hexagonal FeNb4Se8 in P6_3/mmc; r²SCAN+rVV10; crystal density 6.64 g/cm^3; energy relative to competing phases -11 meV/atom; cohesive energy 5.09 eV/atom; electronic DOS g(EF) 0.35 per eV per atom
monoclinic Ag3BiSe4 in C2/m; r²SCAN+rVV10; crystal density 7.75 g/cm^3; energy relative to competing phases 27 meV/atom; cohesive energy 3.03 eV/atom; electronic DOS g(EF) 0.38 per eV per atom
orthorhombic MnPRu in Pnma; r2SCAN; crystal density 7.67 g/cm^3; energy relative to competing phases -162 meV/atom; cohesive energy 4.98 eV/atom; electronic DOS g(EF) 0.05 per eV per atom
tetragonal Al2MgTe4 in I-4; r2SCAN; crystal density 4.24 g/cm^3; energy relative to competing phases -12 meV/atom; cohesive energy 3.28 eV/atom
monoclinic CrTe5Ti in P2_1/m; r²SCAN+rVV10; crystal density 6.49 g/cm^3; energy relative to competing phases 13 meV/atom; cohesive energy 3.53 eV/atom; electronic DOS g(EF) 0.33 per eV per atom
rock-salt CaSe in Fm-3m; r²SCAN+rVV10; crystal density 3.83 g/cm^3; cohesive energy 4.79 eV/atom; vs lab value: density = 3.82 g/cm³, cohesive energy = 4.02 eV per atom (heats of formation)
cubic Co3S4 in Fd-3m; r2SCAN; crystal density 4.81 g/cm^3; energy relative to competing phases -43 meV/atom; cohesive energy 4.25 eV/atom; vs lab value: density = 4.87 g/cm³ (spinel, X-ray density)
hexagonal Ni2SnTe2 in P6_3/mmc; r²SCAN+rVV10; crystal density 7.90 g/cm^3; energy relative to competing phases -28 meV/atom; cohesive energy 3.94 eV/atom; electronic DOS g(EF) 0.61 per eV per atom
trigonal InMo2 in P-3m1; r2SCAN; crystal density 9.93 g/cm^3; energy relative to competing phases 241 meV/atom; cohesive energy 4.32 eV/atom; electronic DOS g(EF) 0.62 per eV per atom
monoclinic CeCuNi in C2/m; r2SCAN; crystal density 8.30 g/cm^3; energy relative to competing phases 58 meV/atom; cohesive energy 4.39 eV/atom; electronic DOS g(EF) 0.96 per eV per atom
orthorhombic Br3CdRb in Pnma; r2SCAN; crystal density 4.55 g/cm^3; energy relative to competing phases -17 meV/atom; cohesive energy 2.63 eV/atom; vs lab value: density = 4.68 g/cm³ (NH4CdCl3 type)
orthorhombic ordered Sn0.875Ge0.125O2 in Immm, non-spin-polarized; r²SCANh; crystal density 6.91 g/cm^3
Mg3N2 in P-3m1; r2SCAN; crystal density 2.93 g/cm^3; energy relative to competing phases 133 meV/atom; cohesive energy 3.73 eV/atom; vs lab value: Mg3N2 (Ia-3): density = 2.72 g/cm³ (X-ray density), cohesive energy = 439.58 kcal/mol (0 K)
cubic Mg26Se27Zn in Fm-3m; B3LYP; crystal density 4.13 g/cm^3; energy relative to competing phases 139 meV/atom
trigonal MoNi15Si24 in P3m1; r2SCAN; crystal density 5.23 g/cm^3; energy relative to competing phases 84 meV/atom; cohesive energy 5.01 eV/atom; electronic DOS g(EF) 0.31 per eV per atom
monoclinic NiPtY3 in P2_1/m; r2SCAN; crystal density 7.38 g/cm^3; energy relative to competing phases 45 meV/atom; cohesive energy 5.24 eV/atom; electronic DOS g(EF) 0.71 per eV per atom
triclinic BCa4Ge7O28Zr4 in P1; r2SCAN; crystal density 4.28 g/cm^3; energy relative to competing phases 53 meV/atom; cohesive energy 5.93 eV/atom
monoclinic CuO3Ta in C2/m; PBEsol; crystal density 7.04 g/cm^3; energy relative to competing phases 44 meV/atom
tetragonal AsRh3Y in I4mm; r2SCAN; crystal density 9.10 g/cm^3; energy relative to competing phases 38 meV/atom; cohesive energy 5.43 eV/atom; electronic DOS g(EF) 0.46 per eV per atom
monoclinic Cu2S2SeSn in Cc; r²SCAN+rVV10; crystal density 5.20 g/cm^3; energy relative to competing phases 21 meV/atom; cohesive energy 3.81 eV/atom
monoclinic InNaO6Si2 in C2/c; r2SCAN; crystal density 4.13 g/cm^3; energy relative to competing phases -23 meV/atom; cohesive energy 5.62 eV/atom; vs lab value: density = 4.13 g/cm³ (pyroxene, calculated from X-ray cell)
Hg5Cd2 in C2/m; r²SCAN+rVV10; crystal density 12.37 g/cm^3; energy relative to competing phases 6 meV/atom; cohesive energy 0.91 eV/atom; electronic DOS g(EF) 0.31 per eV per atom
BiCu3Se4 in I-42m; r2SCAN; crystal density 6.36 g/cm^3; energy relative to competing phases 38 meV/atom; cohesive energy 3.24 eV/atom; electronic DOS g(EF) 0.56 per eV per atom
Ta54B in P4/mmm, no spin; r2SCAN; crystal density 16.53 g/cm^3; cohesive energy 7.87 eV/atom; electronic DOS g(EF) 1.163 per eV per atom
K3I2Br in P-3m1; r²SCAN+rVV10; crystal density 3.11 g/cm^3; energy relative to competing phases 5 meV/atom; cohesive energy 2.98 eV/atom
orthorhombic Pd2V in Immm; r2SCAN; crystal density 10.12 g/cm^3; energy relative to competing phases -48 meV/atom; cohesive energy 4.60 eV/atom; electronic DOS g(EF) 0.63 per eV per atom
hexagonal Cu7Si in P-6m2; r²SCAN+rVV10; crystal density 8.64 g/cm^3; energy relative to competing phases 7 meV/atom; cohesive energy 4.27 eV/atom; electronic DOS g(EF) 0.26 per eV per atom
hexagonal Br2FHo in P6_3/mmc; HSE06+D3; crystal density 6.32 g/cm^3; energy relative to competing phases 1 meV/atom
cubic ordered Hg0.25Cd0.75Se in P-43m; r²SCAN+rVV10; crystal density 6.21 g/cm^3; energy relative to competing phases 9 meV/atom; cohesive energy 2.54 eV/atom
orthorhombic Ba5Bi6In2 in Pbam; r²SCAN+rVV10; crystal density 6.97 g/cm^3; energy relative to competing phases -11 meV/atom; cohesive energy 3.36 eV/atom; electronic DOS g(EF) 0.14 per eV per atom
cubic Pt3Y4 in I-43d; r2SCAN; crystal density 9.44 g/cm^3; energy relative to competing phases 41 meV/atom; cohesive energy 5.95 eV/atom; electronic DOS g(EF) 0.41 per eV per atom
Rb2Se2 in P-62m; r2SCAN; crystal density 3.46 g/cm^3; energy relative to competing phases -35 meV/atom; cohesive energy 2.75 eV/atom